Computed values

| Crystal | System | Theory | Remark | Result |
|---|---|---|---|---|
| amorphous HfO2 with 6.7 OH per nm² | reaction [C4H9S]* + Hf(OtBu)4 → OtBu* + [C4H9S]Hf(OtBu)3 (Hf(OtBu)4 = tetrakis(tert-butoxo)hafnium) at a full inhibitor layer of butanethiol (bound by BuSH + OH* → C4H9S* + H2O; 3.3 per nm²), 1.19 nm² cell, gas at 10 Pa | transition-state theory on optB88-vdW//r2SCAN+rVV10 | not checked against measurements; crowded by its periodic images; from a constrained structure, not a true saddle; one patch of a glass that a learned potential made; with estimated vibrations | base-10 logarithm of the unimolecular rate constant from the adsorbed state in s⁻¹ at 250 °C -9.3 |
| Al2O3 (amorphous, bare surface) | reaction [C4H12NSi]* + MoCl5 → Cl* + [C4H12NSi]MoCl4* at a full inhibitor layer of (dimethylamino)trimethylsilane (bound by SiMe3(NMe2) → SiC4H12N* + CH3*; 0.9 per nm²), supercell area 1.11 nm², p_gas = 10 Pa | transition-state theory on HSE06-D3(BJ)//r2SCAN+rVV10 | not checked against measurements; from a constrained structure, not a true saddle; one patch of a glass that a learned potential made; the true top may be higher; with estimated vibrations | base-10 logarithm of the unimolecular rate constant from the adsorbed state in s⁻¹ at 400 °C -0.4 |
| a-Si3N4 with 4.3 NH2/nm² and 4.3 NH/nm² | reaction [C4H7O2]* + MoCl5 → Cl* + [C4H7O2]MoCl4 at a full inhibitor layer of butanoic acid (bound by nPrCOOH + NH2* → C4H7O2* + NH3; 4.3 per nm²), less one molecule per cell,, supercell area 1.16 nm², p_gas = 10 Pa | transition-state theory on optB88-vdW//r2SCAN+rVV10 | not checked against measurements; an unconfirmed saddle; its edge-sharing tetrahedra may be unusually reactive; one patch of a glass that a learned potential made; the slab has a lower form; with estimated vibrations | base-10 logarithm of the unimolecular rate constant from the adsorbed state in s⁻¹ at 400 °C -3.0 |
| bare ruthenium(0001) | reaction Ru(dmbd)(CO)3 → C9H9O3Ru* + H* (by C-H scission; Ru(dmbd)(CO)3 = tricarbonyl(2,3-dimethylbutadiene)ruthenium) at a full inhibitor layer of butanethiol (bound by BuSH → C4H9S* + ½ H2; 5.7 per nm²), supercell area 1.57 nm², p_gas = 10 Pa | transition-state theory on rev-vdW-DF2//r2SCAN+rVV10 | not checked against measurements; a structure isn't fully relaxed; from a constrained structure, not a true saddle; with estimated vibrations | base-10 logarithm of the unimolecular rate constant from the adsorbed state in s⁻¹ at 250 °C -55.8 |
| amorphous SiO2 with 4.1 OH/nm² | reaction Mo(cht)(CO)3 → Mo(cht)(CO)2* + CO (Mo(cht)(CO)3 = tricarbonyl(cycloheptatriene)molybdenum) at a full inhibitor layer of butylphosphonic acid (bound by BuPO3H2 + OH* → PC4H10O3* + H2O; 3.4 per nm²), less one molecule per cell,, supercell area 1.45 nm², p_gas = 10 Pa | transition-state theory on rev-vdW-DF2//r2SCAN+rVV10 | not checked against measurements; a spectator ligand has slipped on or left its metal; from a constrained structure, not a true saddle; one patch of a glass that a learned potential made; the slab has a lower form; with estimated vibrations | base-10 logarithm of the unimolecular rate constant from the adsorbed state in s⁻¹ at 250 °C -8.8 |